First-principles data

α-cristobalite SiO2(101) with a single-silanol density of 4.9 nm⁻², reaction Zr-O-H* + GaMe3 → Zr-O-GaMe2* + CH4 (next cycle's ligand exchange; following O-H* + ZrCl4 → O-ZrCl3* + HCl and then O-ZrCl3* + H2O → O-ZrCl2(OH)* + HCl and then O-ZrCl2(OH)* + H2O → O-ZrCl(OH)2* + HCl and then O-ZrCl(OH)2* + H2O → O-Zr(OH)3* + HCl; the grafted Zr is bonded to one O and one OH of the surface), 1.63 nm² supercell / HSE06-D3(BJ)//r²SCAN+rVV10 (remark: not checked against measurements) / reactant Ead (negative for exothermic adsorption): -0.84 eV / ΔE from infinitely separated reactants to infinitely separated products: -1.43 eV / energy of reaction ΔEr at the most favourable site studied (reactants and products both separated): -1.53 eV / net energy change for adsorption plus surface reaction, starting from separated reactants and excluding product desorption: -1.56 eV / energy required to desorb the gaseous product: 0.13 eV
2H-CdS (P6₃mc) with Br substituting for 2.78% of the S, 5.5×10²⁰ cm⁻³, periodically arranged neutral impurities, cell dimensions from r2SCAN+rVV10 for the undoped crystal, no spin-orbit interaction / TASK on r²SCAN geometries (remark: not checked against measurements) / ratio of doped to pristine band group velocity at the Fermi level, with supercell folding corrected for: 1 / spectral weight of the unfolded band at the Fermi surface: 98 % / contribution of bromine orbitals to the band on the Fermi surface (FS): 1.1 % / percentage contribution of the replaced atom to the undoped band at the Fermi level: 1.3 %
one F atom replacing one O atom in amorphous In-Zn oxide (In:Zn atomic ratio 2:1), site mean / HSE06 + transition-state theory with r²SCAN prefactors (remark: a learned potential made the glass; not checked against measurements; a lower hop is often missed; one hop doesn't show how mobile it is) / decimal logarithm of the per-second rate for F hopping to another site over the lowest barrier, charge +1, at 100 °C: -3.8 / decimal logarithm of the per-second rate for F hopping to another site over the lowest barrier, charge +1, at 250 °C: 1.2 / decimal logarithm of the per-second rate for F hopping to another site over the lowest barrier, charge +1, at 400 °C: 3.9
diamond cubic Si, sulfur–fluorine complex (S_Si–F_i), N↑ − N↓ equivalent to 0 μB at q = +1 and 1 μB at q = 0 / HISS (remark: it has rearranged away from the named sites; this method missed its lab check) / ε(+1/0) − Ev: 1.38 eV / Ec − ε(+1/0): 0.04 eV
LaAlO3 in the amorphous state, reaction Al-O + H2 → Al-H + H-O of one molecule with one Al-O bond, d(Al–O) = 1.76 Å, chosen as typical, attacked AlO_4 site, leaving O coordinated by 2 Al and 1 La (113°, 125° to the bond), molecule beside the bond, unreacted / r²SCAN+rVV10 (remark: a learned potential made the glass; other bonds change too) / net Bader charge of the aluminum atom under attack: 2.46 e / partial charge (Bader) on the leaving O: -1.61 e / q_Bader(attacking H of the molecule): -0.01 e / AIM charge on the hydrogen atom being transferred: -0.04 e
beta-Ga2O3 (No. 12), beryllium–titanium complex (Be_Ga–Ti_Ga), charge +1, spin 1/2, on the Ga site with 4 O at a mean 1.84 Å and the Ga site with 6 O at a mean 2.00 Å, about Cs symmetry, nucleus: O with 1 Be at 1.92 Å and 2 Ga at 2.10 Å, with the most spin / r²SCAN on HSE06 geometries / ¹⁷O nuclear quadrupole coupling e²Qq/h: -12.7 MHz / Voronoi spin population of the atom: 0.839 electrons
diamond (C), aluminum–nitrogen complex (Al_C–N_C), charge -1, spin 1/2, about Cs symmetry, nucleus: C with 4 C at 1.49 to 1.55 Å, 1.49 Å from the atom with the most spin, mean of 2 alike / PBEsol on HSE06 geometries / carbon-13 contact hyperfine coupling: -16.6 MHz / b(¹³C) (where A∥ = a + 2b): 1.05 MHz / Voronoi spin population of the atom: 0.006 electrons
tetragonal polymorph of HfO2 (P42/nmc) with 3.12% of its cation sites taken by Ca and 3.12% by Mo, zero stress, one Hf30CaMoO64 special quasirandom structure (SQS) / DFT (LDA) (remark: the same calculation in r2SCAN+rVV10 missed its lab check) / relative energy with respect to the ferroelectric Pca2_1 phase: 40.0 meV per formula unit
TiSi2 (Fddd), free-standing 1.24 nm thick (111) film, with a the shortest axis and c the longest, 20 atomic layers, both faces Si-terminated and cut 0.28 Å above the next Si layer, with 4.4 H atoms/nm² adsorbed in an ordered layer on the top face / DFT (r2SCAN) / relaxed interlayer distance between layers 1 and 2 from the top: 0.369 Å / relaxed interlayer distance between layers 2 and 3 from the top: 1.078 Å / relaxed interlayer distance between layers 3 and 4 from the top: 0.071 Å
an O vacancy near the interface of monoclinic HfO2(001) on amorphous SiO2, 0.6 Å into the amorphous SiO2 from interface 1 / HISS (remark: one site in one model; the same calculation in HSE06 missed its lab check) / (+2/0) charge transition level above the VBM of monoclinic HfO2: 4.78 eV / (0/-1) charge transition level above the VBM of monoclinic HfO2: 6.17 eV
beta-Si3N4 (P63/m), Rh on Si's site, charge 0, spin 1/2, about Cs symmetry, nucleus: Si with 4 N at 1.71 to 1.75 Å, 2.96 Å from the atom with the most spin, mean of 2 alike / DD-PBE0 on HSE06 geometries (remark: the isotropic part lacks core polarization) / ²⁹Si a_iso: -7.57 MHz / anisotropic part b of the silicon-29 hyperfine interaction (where A∥ = a + 2b): -0.90 MHz
amorphous In-Ga-Zn-O (In:Ga:Zn = 1:4:1), Ga atom (bonded to 4 O; 3.54 Å from the defect) at an O vacancy holding one H (charge -1; as H on metal; the missing O was bonded to 3 Ga; nearest metals Ga at 1.7 Å, Ga at 1.7 Å, Ga at 1.7 Å, Ga at 3.5 Å and Ga at 3.7 Å) / DFT (r2SCAN) (remark: not checked against measurements; a learned potential made the glass; metals trap two of the electrons, and in HSE06 such forms are almost never as stable as charge +1; without the cell's charged background, about 0.2 eV higher per unit of positive charge; with the core hole its sign may differ) / initial-state gallium 1s core-electron binding energy minus its mean value in the film without defects: -0.35 eV / Ga 1s binding energy shift in the initial-state approximation, relative to the same atom without the defect: -0.26 eV
HfO2 (Pca21), Mg on Hf's site next to Sc on Hf's site, charge 0, spin 1/2, about C1 symmetry, nucleus: Mg with 7 O at 1.98 to 2.43 Å, part of the defect, 2.43 Å from the atom with the most spin / r²SCAN on HSE06 geometries (remark: a lower, rearranged state exists; the electron may be partly the host's own) / ²⁵Mg quadrupolar coupling constant CQ: 9.66 MHz / Voronoi spin population of the atom: -0.001 electrons
the aqueous reaction H2O2 + Ga(OH)2(NHGaF(OH)(H2O))(H2O) → GaF(OH)(OOH)(H2O) + Ga(OH)2(NH2)(H2O), undissociated molecules at 1 mol/L in pure water, no explicit solvent / r²SCAN-D4/SMD//B3LYP-D4 (remark: checked against only a few measurements) / ΔG of reaction (25 °C): 9.6 kJ/mol
GaAlAs2 (P-4m2) with Be on 6.25% of the Al sites (6.8×10²⁰ cm⁻³), ordered alloy, periodic array of neutral dopants, at the undoped r2SCAN lattice, no spin-orbit coupling / HSE06 on r²SCAN geometries (remark: this method missed its lab check) / computed band gap change of the undoped host at the same hole concentration in a jellium background: -0.014 eV / blue shift of the absorption edge of the undoped host at the same hole concentration in jellium: 0.247 eV / hole optical effective mass (undoped host, same hole concentration, jellium background): 0.468 m_e / unscreened plasma energy Ep of the host crystal with the same hole density compensated by jellium instead of dopant ions: 1.42 eV
fcc Cu Σ7 (321)[-111] symmetrical tilt boundary containing Ni, solute on the Cu site 1.7 Å away from the interface plane, boundary area of 0.96 nm² per solute atom / DFT (r2SCAN) (remark: this method missed its lab check) / energy change on moving the solute from a substitutional site in bulk Cu to the segregation site: 0.05 eV
vapor-phase conversion of TiH3F and AlH3 into TiH4 and AlH2F by exchange of ligands / ωB97X-D3(BJ) / reaction entropy change ΔS at 298 K and a pressure of 1 bar: 0.2 J/(mol K) / ZPE contribution to the enthalpy of reaction: -1.7 kJ/mol
product complex of the gas-phase abstraction Ir(acac)(CO)2 + O → Ir(CH3C(O)CHC(CH2)O)(CO)2 + OH, triplet; acac: acetylacetonate / ωB97X-D3(BJ) / distance between the C and H atoms whose bond is broken in the reaction: 5.02 Å / C-H Mayer bond order (bond broken by the reaction): 0.00 / O–H separation for the bond created by the reaction: 0.96 Å / oxygen-hydrogen bond order from Mayer analysis for the bond that the reaction forms: 0.98
wurtzite CdS (P63mc) with Al on 6.25% of the Cd sites (1.2×10²¹ cm⁻³), periodic array of neutral dopants, at the undoped r2SCAN+rVV10 lattice, no spin-orbit coupling / LAK on r²SCAN geometries (remark: not checked against measurements) / electron–dopant coupling strength (RMS matrix element × cell volume, Δk = 0.47 Å⁻¹, 0.85 eV from the CB edge): 75 eV Å³
H-terminated Ge(100)-(2×1) (one H per dimer atom), etch step (*Ge)2(*GeH)Ge(OH) + H2O(g) → (*Ge)2Ge(OH)2 + *GeH2 (H2O breaking the Ge-Ge dimer bond), 1.28 nm² surface cell / HSE06-D3(BJ)//r²SCAN+rVV10 with a ωB97M-V cluster correction (remark: not checked against measurements) / initial-state adsorption energy Ead (negative for binding): -0.46 eV / E_rxn (product minus isolated reactants): -0.29 eV
γ-InSe (R3m) with 2 % of the Se atoms substituted by P, i.e. 3.4×10²⁰ P per cm³, 3D bulk layered phase, charge-neutral ordered dopants, site bonded to 3 In, lower half of its layer along z, undoped r2SCAN+rVV10 cell, 3m dopant site, no spin-orbit / TASK on r²SCAN+rVV10 geometries (remark: not checked against measurements; another form is close in energy, and other methods may prefer it) / number of free holes per dopant atom: 1
Rh(acac)(CO)2 adsorbed on Rh(211) precovered with 5.6 CH3 per nm², 1.78 nm² cell, acac: acetylacetonate / rev-vdW-DF2 / minimum Rh(ads)-Rh(surf) bond distance: 2.67 Å / minimum adsorbate–surface C–Rh distance: 1.97 Å / minimum adsorbate–surface O–Rh distance: 2.01 Å / largest C-C bond length inside the adsorbate: 1.51 Å / adsorbate Rh–O bond length: 2.20 Å / length of the longest C-O bond within the adsorbed species: 1.32 Å
AlN(0001) with 75% F coverage relative to the top-layer Al sites, surface Al atom (bonded to 3 N and F; 1.8 Å below the adsorbate-free surface's top heavy atom) beside intact adsorbed HCl, surface coverage 1.00 nm⁻² / HSE06 ΔSCF on r²SCAN+rVV10 geometries (remark: its lab check passed, but had no case like this; the slab has an unscreened polarization field; the slab's own field lowers the top's lines by roughly 0.55 eV against the substrate's; its calibration, in a metal, may not carry over; at best metastable, as a reacted form is lower; a bond of the surface opens) / Al 2p3/2 core-level binding energy (CLBE, from the surface's pre-adsorption vacuum level, aligned to one measured peak): 81.20 eV
acid ionization [Mg(SO4)(H2O)5](aq) ⇌ H⁺(aq) + [Mg(SO4)(OH)(H2O)4]⁻(aq), ligand, in any protonation state: sulfate / r²SCAN-D4/SMD//B3LYP-D4 with no outer waters and a literature proton hydration energy (remark: the same calculation in ωB97M-V/SMD missed its lab check; the method's mean absolute error on like measurements is 4.0 log units) / ionisation constant pKa at 25 °C: 14.7